First-principles data

## a-Ge₁₂Sb₃₄Se₅₄
r²SCAN results
remark: a learned potential made the glass
static relative permittivity: 22.819

## amorphous Ge17As7Se76
r²SCAN results
remark: a learned potential made the glass
static relative permittivity: 7.958

## a-Hf₀.₈₆Zr₀.₀₈Al₀.₀₆O₁.₉₇
r²SCAN results
remark: a learned potential made the glass
static relative permittivity: 19.870

## a-In₀.₈₈Zn₀.₁₂O₁.₄₄
r²SCAN results
remark: a learned potential made the glass
static relative permittivity: 15.670

## amorphous Si76Zr24 oxynitride with 68% N
r²SCAN results
remark: a learned potential made the glass
static relative permittivity: 11.636

## amorphous Hf60Y40 oxynitride with 42% N
r²SCAN results
remark: a learned potential made the glass
static relative permittivity: 22.783

## amorphous La54Si46 oxynitride with 23% N
r²SCAN results
remark: a learned potential made the glass
static relative permittivity: 16.491

## amorphous As15Ge13Se72
r²SCAN results
remark: a learned potential made the glass
static relative permittivity: 8.384

## a-Si₀.₆₂B₀.₂₆Mg₀.₁₂OxNy (N/(N+O) = 0.59)
r²SCAN results
remark: a learned potential made the glass
static relative permittivity: 7.132

## amorphous Hf67Al22Ti11 oxide
r²SCAN results
remark: a learned potential made the glass
static relative permittivity: 17.985

## a-Si–N–H (67 at.% Si, 23 at.% N and 10 at.% H, 2.348 g/cm3)
r²SCAN results
remark: a learned potential made the glass
static relative permittivity: 11.849

## a-Si₀.₇₉Zr₀.₁₆Al₀.₀₅OxNy (N/(N+O) = 0.46)
r²SCAN results
remark: a learned potential made the glass
static relative permittivity: 8.114

## a-Ga₂₆Sb₂₀Te₅₄
r²SCAN results
remark: a learned potential made the glass
static relative permittivity: 24.464

## a-Ge₃₈Se₆₂
r²SCAN results
remark: a learned potential made the glass
static relative permittivity: 11.619

## a-Hf₀.₄₃Al₀.₃₁Y₀.₁₅La₀.₁₁OxNy (N/(N+O) = 0.24)
r²SCAN results
remark: a learned potential made the glass
static relative permittivity: 18.088

## a-Nb₀.₅₈Zr₀.₃Ti₀.₀₇Hf₀.₀₅O₂.₂₉
r²SCAN results
remark: a learned potential made the glass
static relative permittivity: 23.993

## amorphous Ta43Zr28Y24Hf5 oxide
r²SCAN results
remark: a learned potential made the glass
static relative permittivity: 20.420

## a-Hf₀.₅Mg₀.₅OxNy (N/(N+O) = 0.45)
r²SCAN results
remark: a learned potential made the glass
static relative permittivity: 16.968

## amorphous Si61Al30Ge9 oxide
r²SCAN results
remark: a learned potential made the glass
static relative permittivity: 5.083

## amorphous Hf82Si13Zr5 oxynitride with 44% N
r²SCAN results
remark: a learned potential made the glass
static relative permittivity: 21.835

## amorphous Si41H32C27 at 2.045 g/cm³
r²SCAN results
remark: a learned potential made the glass
static relative permittivity: 7.669

## amorphous Si62Na20Li18 oxide
r²SCAN results
remark: a learned potential made the glass
static relative permittivity: 5.245

## a-Si₀.₆₂Al₀.₃₂Sr₀.₀₆O₁.₇₈
r²SCAN results
remark: a learned potential made the glass
static relative permittivity: 5.307

## amorphous Hf58Ta28Zr9Al5 oxide
r²SCAN results
remark: a learned potential made the glass
static relative permittivity: 18.299

## amorphous B61Si28Zr11 oxide
r²SCAN results
remark: a learned potential made the glass
static relative permittivity: 4.625

## a-As₁₄Se₈₆
r²SCAN results
remark: a learned potential made the glass
static relative permittivity: 10.064

## a-As₃₄Ge₂₉S₃₇
r²SCAN results
remark: a learned potential made the glass
static relative permittivity: 10.692

## a-Ge₀.₃₇Ti₀.₃₆Si₀.₂₇O₂
r²SCAN results
remark: a learned potential made the glass
static relative permittivity: 8.770

## a-Sb₂₄Si₁₃Te₆₃
r²SCAN results
remark: a learned potential made the glass
static relative permittivity: 27.273

## a-Al₀.₆₉Hf₀.₂₅Si₀.₀₆O₁.₆₅₅
r²SCAN results
remark: a learned potential made the glass
static relative permittivity: 10.747

## a-Al₀.₈₅Si₀.₁Ta₀.₀₅O₁.₆
r²SCAN results
remark: a learned potential made the glass
static relative permittivity: 9.179

## amorphous In74Si20Ga6 oxide
r²SCAN results
remark: a learned potential made the glass
static relative permittivity: 14.111